First-principles data

Si2ON2 [Pbcn]; r2SCAN meta-GGA; formation energy per atom -1.83 eV/atom [measured: Si2ON2 (sinoite, Cmc21): formation enthalpy = -887.5 kJ/mol (298.15 K)]
Mn₃Fe₅O₁₂ [R-3]; r2SCAN+U; formation energy per atom -1.80 eV/atom
strontium dithionate (SrS₂O₆) [R-3m]; r2SCAN meta-GGA; formation energy per atom -1.81 eV/atom
BaY4Si3O13 [P63]; r2SCAN meta-GGA; formation energy per atom -3.54 eV/atom
Li2MgAlBTe5 [C2221]; B3LYP; formation energy per atom -0.74 eV/atom
Ni₂Be [Pnma]; r2SCAN meta-GGA; formation energy per atom -0.25 eV/atom
YMgB₄ [Cmmm]; r2SCAN meta-GGA; formation energy per atom -0.46 eV/atom
LiPdSn [P6₃/mmc]; r2SCAN meta-GGA; formation energy per atom -0.57 eV/atom
barium ditelluride (BaTe₂) [P6₃/mmc]; HSE06+D3; formation energy per atom -1.12 eV/atom
Se₂S [P2/c]; r2SCAN+rVV10; formation energy per atom 0.05 eV/atom
RbNaAl2(CN2)4 [P4122]; r2SCAN meta-GGA; formation energy per atom -0.59 eV/atom
RhHg₃ [Cmmm]; r2SCAN+rVV10; formation energy per atom 0.03 eV/atom